DFT results

With HSE06 hybrid DFT, we obtain for a nitrogen atom occupying a selenium lattice site (N_Se) in 2H-WSe2 in P63/mmc, #194 (2H structure, cell fixed at measured values, net charge 0, local symmetry C_3v) a mean separation of the defect's nitrogen atom from 3 neighbouring tungsten atoms of 1.998 Å.